Computed values

Compound	System	Functional	Remark	Eb(Cl) at constant q = +1 (vs. free Cl atom, Eb > 0 means bound) [eV]	Eb(Cl) at constant q = 0 (vs. free Cl atom, Eb > 0 means bound) [eV]	Dissociation energy for release of a free Cl atom, EF = E_CBM of a-InGaZnO4 [eV]
an O vacancy with added Cl near the interface of amorphous SiO2 on amorphous InGaZnO4	1.2 Å into the amorphous InGaZnO4 from interface 2	r²SCAN	one site in one model; not checked against measurements	4.25	2.89	3.70